formula & case & functional & remark & result \\
\hline
the aqueous cleavage of the Si-O bond of Si(OH)2F-OSi(OH)3 (a cluster model of SiO2) by H2F3⁻ & 3 further explicit waters, etchant at 1 mol/L, associative path & r2SCAN-D4/SMD//B3LYP-D4 & this method missed its lab check & ΔG_RC relative to isolated reactants (T = 25 °C) -18.5 kJ/mol; Gibbs free energy of the first transition state (Si-F bond formation and 2 H transfers) relative to the separated reactants at 25 °C 5.4 kJ/mol; free energy of intermediate 1 (adduct) at 25 °C with respect to the separated reactants -11.9 kJ/mol; ΔG of TS2 vs. separated reactants (H transfer, 25 °C) 7.9 kJ/mol; ΔG(separated reactants → adduct Int2) at 25 °C 7.4 kJ/mol; G_rel of the 3rd TS (Si-O bond-breaking step, T = 25 °C, zero at isolated reactants) 12.3 kJ/mol \\
breaking of the Y-O bond in a cluster model of Y2O3, YCl2(H2O)-OY(OH)2(H2O), on reaction with HCl in the aqueous phase & 3 additional explicit water molecules, 1 M preassociated etchant, incoming ligand binds to the metal first & PBE0-D3(BJ)/SMD//B3LYP-D4 & this method missed its lab check; includes the metal's uptake of water; the metal may hold too few waters; forms with a further bridge, which can be much lower, were left out & ΔG_RC relative to isolated reactants (T = 25 °C) -127.4 kJ/mol; ΔG of TS1 for Y-Cl bond formation at 25 °C with respect to the separate reactants -104.8 kJ/mol; Gibbs free energy of the first intermediate (bond intact, new non-water ligand on the metal) relative to the separated reactants at 25 °C -126.7 kJ/mol; ΔG(separated reactants → TS2) at 25 °C with 2 H transfers in TS2 -83.2 kJ/mol; relative Gibbs energy ΔG of INT2 (bond uncleaved, incoming non-water group bound to the metal, 25 °C, separated reactants as zero) -78.1 kJ/mol; G_rel of the 3rd TS (Y-O bond-breaking step, T = 25 °C, zero at isolated reactants) -73.1 kJ/mol \\
aqueous cleavage of the B-N bond of B(OH)2-NHBH2 (a cluster model of boron nitride) by acid hydrolysis with H3O⁺ & microsolvated by 3 extra waters, 1 mol/L etchant, associative route & ωB97M-V/C-PCM//B3LYP-D4 & this method missed its lab check; probably too high, as the hydronium must stay beside the bond & ΔG_RC relative to isolated reactants (T = 25 °C) 44.9 kJ/mol; ΔG of TS1 for B-O bond formation at 25 °C with respect to the separate reactants 69.7 kJ/mol; free energy of intermediate 1 (adduct) at 25 °C with respect to the separated reactants 72.9 kJ/mol; ΔG of TS2 vs. separated reactants (H transfer, 25 °C) 110.8 kJ/mol; ΔG(separated reactants → adduct Int2) at 25 °C 79.4 kJ/mol; ΔG of the product complex vs. separated reactants (25 °C) 9.7 kJ/mol \\
the aqueous cleavage of the Si-Si bond of SiF-Si across the dimer of a nine-atom cage cut from Si(100) and capped with H (a cluster model of silicon) by HF & 3 further explicit waters, etchant at 1 mol/L, associative path & ωB97M-V/C-PCM//B3LYP-D4 & this method missed its lab check & ΔG_RC relative to isolated reactants (T = 25 °C) 36.8 kJ/mol; ΔG‡(TS1) vs. separated reactants (Si–F formation + H transfer, 25 °C) 62.0 kJ/mol; free energy of intermediate 1 (adduct) at 25 °C with respect to the separated reactants 59.2 kJ/mol; ΔG(TS2, Si–Si cleavage) vs. separated reactants at 25 °C 84.1 kJ/mol; free energy of intermediate 2, with the bond cleaved and a new group on the centre, relative to the isolated reactants at 25 °C 73.1 kJ/mol; ΔG of the product complex vs. separated reactants (25 °C) -79.1 kJ/mol \\